DFT results

HSE06 ΔSCF on r²SCAN+rVV10 geometries predicts that a surface Zn atom (bonded to 3 O, and to S of the adsorbate; 0.1 Å above the adsorbate-free surface's top heavy atom; Zn-O 1.96 to 2.09 Å, Zn-adsorbate S 2.34 Å) beside reacted H2S (split into SH (on Zn) and H (on O)) on clean wurtzite ZnO(10-10) (θ = 0.75 nm⁻²) (remark: its lab check passed, but had no case like this; other products may be lower) has an EB(Zn 2p3/2) − EB(substrate Zn 2p3/2) of 0.81 eV.

r²SCAN ΔSCF on r²SCAN+rVV10 geometries predicts that a Zn atom (bonded to 2 C, and to 2 Ni and Si of the surface) of intact adsorbed ZnEt2 on clean NiSi(010) slab (Miller indices referred to the Pnma cell with b shortest) (θ = 0.44 nm⁻²) (remark: not checked against measurements; the thin slab distorts; the surface is metastable, as it has a lower form; at best metastable, as a reacted form is lower) has a work-function-corrected Zn 2p3/2 core-level shift relative to Zn bonded to 2 C in gaseous ZnEt2 (adsorbate-free surface Φ added) of -2.30 eV, an initial-state part of the Zn 2p3/2 shift (relative to Zn bonded to 2 C in gaseous ZnEt2, after adding the adsorbate-free surface's work function) of 0.87 eV and a final-state (screening) part of the Zn 2p3/2 shift (relative to Zn bonded to 2 C in gaseous ZnEt2, after adding the adsorbate-free surface's work function) of -3.17 eV.

PBEsol ΔSCF on r²SCAN+rVV10 geometries gives a Zn atom (bonded to 3 O of the surface) of the adsorbed product of the step O-H* + O-ZnEt* → (O)2Zn* + C2H6 (earlier: ZnEt2 binds at O-H and loses Et as C2H6) on hydroxylated α-Al2O3(0001), with 15.3 bridging OH per nm² (coverage 0.73 per nm²) (remark: not checked against measurements; the product may have lower forms) a Zn 2p3/2 CLS relative to Zn with 2 C neighbors in gaseous Zn(C2H5)2 of -2.65 eV.